Simulation summary

## trigonal Mo1 O9 W2 (P-3m1), (0001)-plane biaxial strain: +3%
GGA-PBE results
remark: doubtful: the gap is so narrow that the bands may be inverted
direction-averaged hole mass mh (harmonic mean): 1.763 m₀

## trigonal Mg2 P2 Sr1 (P-3m1), fixed SrMg2As2 cell
GGA-PBEsol results
direction-averaged hole mass mh (harmonic mean): 0.318 m₀